DFT results

Within r²SCAN ΔSCF on HSE06 geometries, an Al atom (bonded to 4 O at 1.85 to 1.93 Å; 1.7 Å from the defect's centre; 4.1 Å into the amorphous Al2O3 from the interface) at an O vacancy (charge 0; 4.4 Å into the amorphous Al2O3 from the interface) in a stack of β-Ga2O3(-201) capped with amorphous Al2O3 (remark: atoms' shifts narrowly missed their lab check; one small model of the interface; the glass has partly ordered; the frozen core made Al's shifts 12% off in test molecules) is found to have an Al 2p chemical shift relative to the same atom in the absence of the defect of -0.74 eV.